{"compound": "ordered In0.5Ga0.5N", "space_group": "P3m1", "system": "(11-20) face, 8.4 Å film", "method": "PBE+D3(BJ)", "remark": "doubtful: it includes the strain energy of another functional's geometry", "specific surface energy [J/m²]": 1.66}
{"compound": "Hf5NbN6", "space_group": "C2/m", "system": "(100) surface, 9.5 Å film", "method": "SevenNet-0 (machine-learned potential)", "specific surface energy [J/m²]": 2.20}